DFT results

DFT (PBEsol) gives Au3Pd2 (space group Immm) a density of states within about 0.2 eV of the Fermi level of 0.419 states/eV per atom.
vdW-DF3-opt1 gives Ag2MgGeSe4 (space group I-4, tetragonal) (+1.6% uniaxial deformation along [100]) a calculated band gap of 0.4 eV.
r2SCAN+rVV10 predicts that CuAuZr4 (space group Cmmm, orthorhombic) has a formation energy of -0.3 eV per atom.
r2SCAN meta-GGA predicts that orthorhombic zinc silicon nitride (space group Pna21, orthorhombic) ([001], [100] shear strain component = +3.6%) has a mean distance to the nearest neighbour of 1.811 Å, a shortest distance from N to its first shell of neighbours of 1.732 Å and a longest distance from N to its first shell of neighbours of 1.754 Å.